Computed values

1. Hf6PtAl2 in P-62m, -3% biaxial strain in the (11-20) plane: r²SCAN strain normal to the (11-20) plane 2.513 %
2. Hg$_2$Zn$_3$SSe$_4$ in R3m, +1.2% (11$\bar{2}$0) biaxial strain: r²SCAN strain normal to the (11-20) plane -1.047 %
3. HgMg$_3$Se$_3$Te in P3m1, +2.4% (11$\bar{2}$0) biaxial strain: HSE06 strain normal to the (11-20) plane -2.197 %
4. rocksaline MgMoN$_2$, +2.4% (11$\bar{2}$0) biaxial strain: r²SCAN strain normal to the (11-20) plane -0.986 %